At the r2SCAN+rVV10 level, the band of the Hf-O stretch of OH bonded to two Hf (the lower in wavenumber of 2 such; one mode per cell) at the reacting site before the step O-H* + O-HfCl3* → (O)2HfCl2* + HCl (earlier: HfCl4 binds at O-H and loses Cl as HCl) on hydroxylated monoclinic HfO2(-111), with 2.3 terminal OH and 2.3 bridging OH per nm² (1.3 nm² cell) (remark: such values missed their lab check in r2SCAN+rVV10; less sure, as it couples to atoms that were held) shows a harmonic wavenumber of 438 cm-1 and a harmonic wavenumber with D in place of H of 424 cm-1.
At the ωB97M-V/SMD//B3LYP-D4 level, the breaking of the Si-N bond of the SiN_x model cluster Si(OH)3-NH2 by the H3PO4/H3O⁺ pair in water (1 M pre-complexed etchant, +3 explicit H2O, associative route) (remark: this method missed its lab check) shows a Gibbs energy of the reactant complex relative to the separated reactants (25 °C) of -19.3 kJ/mol, a Gibbs energy of the first transition state relative to the separated reactants (Si-O forms, 25 °C) of -3.1 kJ/mol, a Gibbs energy of the intermediate relative to the separated reactants (adduct, 25 °C) of -34.0 kJ/mol and a Gibbs energy of the second transition state relative to the separated reactants (Si-N breaks and H transfer, 25 °C) of -10.6 kJ/mol.